Calculated properties

r2SCAN+rVV10 gives orthorhombic SrAl$_2$Te$_2$Se$_2$ (space group Cccm, #66) a dE_g/dP of -9.8 meV/GPa, a computed V(dE_g/dV) of 0.29 eV, a computed rate of change of the minimum vertical gap with the natural logarithm of volume of -0.16 eV and a bulk modulus −V(∂P/∂V) of 29.5 GPa.

r²SCAN gives Zn2MnN3 (space group Cmc21) a dE_g/dP of -2.6 meV/GPa, a computed V(dE_g/dV) of 0.46 eV, a computed rate of change of the minimum vertical gap with the natural logarithm of volume of 0.33 eV, a logarithmic volume derivative of the magnetic moment of 0.59 and a bulk modulus −V(∂P/∂V) of 173 GPa.

r2SCAN+U predicts that monoclinic Fe$_3$Ge$_2$O$_8$ (space group P2$_1$/c, #14) has a dE_g/dP of -10.9 meV/GPa, a computed V(dE_g/dV) of 1.54 eV, a computed rate of change of the minimum vertical gap with the natural logarithm of volume of 0.95 eV, a logarithmic volume derivative of the magnetic moment of 0.06 and a bulk modulus −V(∂P/∂V) of 141 GPa.

r²SCAN gives tetragonal BaSrZnN$_2$ (space group I4mm, #107) a dE_g/dP of -30.2 meV/GPa, a computed V(dE_g/dV) of 1.89 eV and a bulk modulus −V(∂P/∂V) of 62.4 GPa.

r2SCAN+U gives rhombohedral NaNiAsO$_4$ (space group R-3, #148) a dE_g/dP of 28.2 meV/GPa, a computed V(dE_g/dV) of -2.23 eV, a computed rate of change of the minimum vertical gap with the natural logarithm of volume of -2.19 eV, a logarithmic volume derivative of the magnetic moment of 0.00 and a bulk modulus −V(∂P/∂V) of 79.1 GPa.

r²SCAN gives SnGeO4 (space group Cmmm) a dE_g/dP of 52.4 meV/GPa, a computed V(dE_g/dV) of -11.8 eV, a computed rate of change of the minimum vertical gap with the natural logarithm of volume of -11.8 eV and a bulk modulus −V(∂P/∂V) of 226 GPa.

As measured, InSb (F-43m) has a pressure slope of the gap of 157 meV/GPa. As measured, InSb (zincblende, F-43m) has a bulk modulus of 46.5 GPa (ultrasonic). r2SCAN+rVV10 predicts that wurtzite InSb (space group P63mc) has a dE_g/dP of 127 meV/GPa, a computed V(dE_g/dV) of -5.78 eV, a computed rate of change of the minimum vertical gap with the natural logarithm of volume of -5.78 eV and a bulk modulus −V(∂P/∂V) of 45.4 GPa.

r²SCAN gives monoclinic Y$_2$Mo$_3$O$_{12}$ (space group C2/c, #15) a dE_g/dP of 28.6 meV/GPa, a computed V(dE_g/dV) of -2.22 eV, a computed rate of change of the minimum vertical gap with the natural logarithm of volume of -1.90 eV and a bulk modulus −V(∂P/∂V) of 77.6 GPa.

r²SCAN gives orthorhombic NaGe$_3$P$_3$ (space group Pmc2$_1$, #26) a dE_g/dP of -53.3 meV/GPa, a computed V(dE_g/dV) of 1.61 eV, a computed rate of change of the minimum vertical gap with the natural logarithm of volume of 0.85 eV and a bulk modulus −V(∂P/∂V) of 30.1 GPa.

r2SCAN+U predicts that monoclinic Li$_4$CrSbO$_6$ (space group C2, #5) has a dE_g/dP of 31.3 meV/GPa, a computed V(dE_g/dV) of -3.38 eV, a computed rate of change of the minimum vertical gap with the natural logarithm of volume of -3.40 eV, a logarithmic volume derivative of the magnetic moment of 0.08 and a bulk modulus −V(∂P/∂V) of 108 GPa.

r²SCAN predicts that monoclinic ordered Rb$_{0.5}$Na$_{0.5}$Li$_3$SiO$_4$ (space group C2/m, #12) has a dE_g/dP of 87.3 meV/GPa, a computed V(dE_g/dV) of -6.21 eV, a computed rate of change of the minimum vertical gap with the natural logarithm of volume of -6.28 eV and a bulk modulus −V(∂P/∂V) of 71.1 GPa.

r2SCAN+rVV10 gives tetragonal CuIn$_3$P$_2$Te$_2$ (space group P-4m2, #115) a dE_g/dP of 71.6 meV/GPa, a computed V(dE_g/dV) of -4.36 eV, a computed rate of change of the minimum vertical gap with the natural logarithm of volume of -4.36 eV and a bulk modulus −V(∂P/∂V) of 60.8 GPa.

r²SCAN gives LaAgNb2O7 (space group I-4m2) a dE_g/dP of -70.4 meV/GPa, a computed V(dE_g/dV) of 7.35 eV and a bulk modulus −V(∂P/∂V) of 104 GPa.

r²SCAN gives rhombohedral YIrH$_6$ (space group R-3m, #166) a dE_g/dP of -15.9 meV/GPa, a computed V(dE_g/dV) of 1.36 eV, a computed rate of change of the minimum vertical gap with the natural logarithm of volume of -0.67 eV and a bulk modulus −V(∂P/∂V) of 85.5 GPa.

r2SCAN+rVV10 predicts that triclinic C$_6$H$_{10}$MnN$_8$O (space group P-1, #2) has a dE_g/dP of -16.0 meV/GPa, a computed V(dE_g/dV) of 0.29 eV, a computed rate of change of the minimum vertical gap with the natural logarithm of volume of 1.02 eV, a logarithmic volume derivative of the magnetic moment of -0.01 and a bulk modulus −V(∂P/∂V) of 18.4 GPa.

r²SCAN gives K2OsO2(OH)4 (space group I4/mmm) a dE_g/dP of -43.3 meV/GPa, a computed V(dE_g/dV) of 1.50 eV, a computed rate of change of the minimum vertical gap with the natural logarithm of volume of 1.50 eV and a bulk modulus −V(∂P/∂V) of 34.8 GPa.